Computed values

[PBE+D3(BJ)] trigonal In4TeSe2S (space group P3m1), Se_S⁰ (site 1 of 2), 48 atoms/cell: calculated largest spacing between adjacent energy levels near the Fermi level = 0.207 eV, calculated electronic gap between occupied and empty levels = 0.207 eV
[PBEsol] orthorhombic lead sesquioxide(010) (space group Cmcm), t_film = 11.1 Å: average nearest-neighbour interatomic distance = 2.220 Å, film thickness (nucleus to nucleus) = 10.21 Å, minimum interatomic distance = 2.171 Å
[rVV10] hexagonal SbNbS4 (space group P-6m2), Ge_Sb, dopant: Ge, 25%: N(E) within ~0.4 eV of EF = 0.588 states/eV per atom
[PBEsol] cubic CuIrBeLi (space group F-43m), Pt_Cu, on 1 of 8 sublattice sites: N(E) within ~0.4 eV of EF = 0.295 states/eV per atom
[LDA] monoclinic AlInPSb (space group Pm), Ge_Sb (next to 3 Al and 1 In), dopant: Ge, 25%: cell length a = 7.352 Å, length of lattice vector b = 4.107 Å, length of lattice vector c = 7.317 Å, mean distance between the dopant and its 4 nearest neighbours = 2.512 Å, relative change in volume per atom = -3.079 %
[LAK] rhombohedral Ge2SSe (space group R3m), H_i⁰, 28-atom simulation cell, with respect to the elemental phases (remark: doubtful: it includes the strain energy of another functional's geometry): formation enthalpy = 1.65 eV
[PBE] cobalt(II) iodide, 2D sheet (remark: doubtful): length of lattice vector b = 6.991 Å
[r²SCAN+D3(BJ)] rhombohedral In2TeSe (space group R3m), Se_Te⁰, 28-atom simulation cell, with respect to the elemental phases: formation enthalpy = -0.50 eV